Simulation summary

A sheet of CoCrS2Br2 (+2% uniaxial strain along a shortest lattice vector) was studied in HSE06, where its electron affinity equals 5.24 eV.